Computed values

Y3IrCu2Al3 (P-62m, #189) by SCAN (remark: doubtful: it includes the strain energy of another functional's geometry) => formation energy -0.72 eV per atom
Cu4Zn2Si2Se5S3 (P1) by TM (remark: doubtful: it includes the strain energy of another functional's geometry) => formation energy -0.39 eV per atom
NaScOsH6 (F-43m) by PET-MAD-S 1.6 (machine-learned potential) => formation energy -0.48 eV per atom
TiVSn2O8 (Immm) by MS-B86bl (remark: doubtful: it includes the strain energy of another functional's geometry) => formation energy -2.05 eV per atom
NiAu2Sn2 (P-6m2) by r2SCAN-L => formation energy -0.04 eV per atom
Cs3At2IBr3Cl3 (Cm, #8) by PET-MAD-S 1.6+D3(BJ) (machine-learned potential) => formation energy -1.42 eV per atom
BaY3Pd (Pm-3m, #221) by HSE06 (remark: doubtful: it includes the strain energy of another functional's geometry) => formation energy -0.28 eV per atom
V8Ni3Pd (C2/m, #12) by r2SCAN => formation energy -0.13 eV per atom
Ga3P2As (Pmm2, #25) by LDA (remark: doubtful: it includes the strain energy of another functional's geometry) => formation energy -0.37 eV per atom
Mg3VO4 (P2/c, #13) by HSE06 => formation energy -2.72 eV per atom
TiPb2S3Se3 (P3m1, #156) by vdW-DF-cx (remark: doubtful: it includes the strain energy of another functional's geometry) => formation energy -0.42 eV per atom
Cd2ZnSSe2 (P3m1, #156) by AM05 (remark: doubtful: it includes the strain energy of another functional's geometry) => formation energy -0.60 eV per atom
TiRhSi (P6_3/mmc, #194) by HSE06 => formation energy -1.02 eV per atom
Ta3TiMo2 (P4/mmm, #123) by optB88-vdW => formation energy -0.11 eV per atom
Sc2ZrTiAg8 (I4/mmm) by PBEsol => formation energy -0.20 eV per atom
CaPtAl3 (I4mm, #107) by LDA => formation energy -0.71 eV per atom